Simulation summary

With r²SCAN+U, we obtain for Tl$_2$SrMnF$_6$ (space group No. 59) a nearest neighbours (Mn–F) of 2.09 Å, a nearest neighbours (Sr–F) of 2.37 Å and a nearest neighbours (Tl–F) of 2.70 Å.

With hybrid DFT (HSE06), we obtain for Cs$_4$CuAgP$_2$ (space group No. 12) a theoretical band gap of 1.56 eV.

With hybrid DFT (HSE06), we obtain for Na$_3$CoSc$_3$O$_8$ (space group No. 166) a theoretical band gap of 3.02 eV.

With r²SCAN shifted to the HSE06 gap, we obtain for CaCuTi(PO$_4$)$_3$ (space group No. 161) a theoretical onset above band gap of 0.15 eV, an onset of direct absorption at 10 per μm of 2.46 eV, a direct absorption at 589 nm of 0.00 per μm and an efficiency of an ideal solar cell 0.5 μm thick by direct absorption of 14.3 %.

Calculations on Li3AlSb2 (space group Ibam) with r²SCAN+SOC yield a valence spin splitting of 0.00 meV, a valence spin splitting coefficient α of 0.00 eV Å, a conduction spin splitting of 0.00 meV and a conduction spin splitting coefficient α of 0.00 eV Å.

Calculations on KMn(SeO$_4$)$_2$ (space group No. 2) with DFT (r2SCAN) yield an electron mass (at 3° from [1−10]) of 10 m_e.

With r²SCAN+rVV10, we obtain for C$_{32}$H$_{28}$Co$_3$N$_6$O$_{10}$ (space group No. 2) a mean electron mass of 6.80 m_e.

Calculations on Sr$_2$RhCu$_3$As$_4$ (space group No. 115) with DFT (r2SCAN) yield a plasma frequency of 3.69 eV, a rms Fermi velocity of 5.11 ×10⁵ m/s, a resistivity times mean free path of 20.8 ×10⁻¹⁶ Ω m², a lowest plasma frequency of 2.20 eV, a highest plasma frequency of 4.24 eV and a resistivity times mean free path along best axis of 16.4 ×10⁻¹⁶ Ω m².

Calculations on LaMgAu4Sn2 (space group R-3m) with DFT (r2SCAN) yield a volume of 21.6 Å³/atom.

Calculations on Zr$_3$SnP (space group No. 63) with DFT (r2SCAN) yield an interband ε2 (3 eV) of 13 and an interband ε2 (5 eV) of 9.6.

With DFT (r2SCAN), we obtain for PuB$_4$O$_8$ (space group No. 15) a sizes of spin moments (with spin-orbit coupling, Pu) of 3.47 μB and a net spin moment (with spin-orbit coupling) of 3.85 μB per formula unit.

With DFT (r2SCAN), we obtain for SrTcF$_6$ (space group No. 148) a nearest neighbours (Tc–F) of 1.94 Å and a nearest neighbours (Sr–F) of 2.67 Å.

With r²SCAN+rVV10, we obtain for C$_4$H$_2$Cl$_2$N$_2$ (space group No. 14) a bulk over shear modulus of 2.43, a longitudinal sound speed of 3.25 km/s, a transverse sound speed of 1.67 km/s, a mean sound speed of 1.87 km/s, a Debye temperature of 234 K and a minimum lattice thermal conductivity of 0.65 W/(m K).

With DFT (r2SCAN), we obtain for Cu$_8$Ge$_2$As (space group No. 71) a mean Bader charge (Cu) of 0.10 e, a mean Bader charge (Ge) of -0.18 e and a mean Bader charge (As) of -0.48 e.

With DFT (r2SCAN), we obtain for HfTi$_2$AuC (space group No. 123) an absorption of a small sphere in water (400 to 700 nm) of 13 μm²/μm³ and an absorption of a small sphere in water (700 to 1350 nm) of 4.2 μm²/μm³.

With DFT (r2SCAN), we obtain for Nb6AlTe (space group Pm-3) a nearest neighbours (Nb–Nb) of 2.57 Å, a nearest neighbours (Nb–Al) of 2.91 Å and a nearest neighbours (Nb–Te) of 2.93 Å.

Calculations on MgZr$_2$Al$_3$ (space group No. 166) with DFT (r2SCAN) yield a unscreened plasma energy of free electrons of 2.76 eV, a least unscreened plasma energy over polarisations of 2.54 eV, a lowest plasmon of 15.66 eV, a sunlight absorbed by an opaque piece of 44 %, a daylight through a 10 nm film of 19 % and a width of hyperbolic range of 0.00 eV.

With r²SCAN+rVV10, we obtain for BaEuI$_4$ (space group No. 15) a band centre from the valence band top (filled shells, I 5p) of -3.62 eV.

Calculations on Ti3W3B4 (space group Amm2) with DFT (r2SCAN) yield an electrons per atom (filled shells, Ti 3d) of 2.9, a band centre from the Fermi level (filled shells, Ti 3d) of -1.99 eV, an electrons per atom (filled shells, W 5d) of 4.9, a band centre from the Fermi level (filled shells, W 5d) of -3.09 eV, an electrons per atom (filled shells, B 2p) of 2.6 and a band centre from the Fermi level (filled shells, B 2p) of -4.03 eV.

Calculations on Hf$_6$CoGa$_2$ (space group No. 189) with DFT (r2SCAN) yield a hydrostatic bulk modulus of 127 GPa.

Calculations on Nb14WPt (space group Cmmm) with DFT (r2SCAN) yield a width of hyperbolic range of 0.00 eV and a mean interband ε2 from 800 to 2500 nm of 53.

With DFT (r2SCAN), we obtain for Ti4BBi2 (space group I4/mcm) an electrons per atom (filled shells, Bi 6p) of 3.7 and a band centre from the Fermi level (filled shells, Bi 6p) of -3.09 eV.

Calculations on Ca$_2$Ga$_3$Si (space group No. 25) with DFT (r2SCAN) yield a states at the Fermi level of 0.25 per eV per atom.

With DFT (r2SCAN), we obtain for Li$_2$V$_2$Se$_3$S (space group No. 156) an energy of formation of -1.16 eV/atom.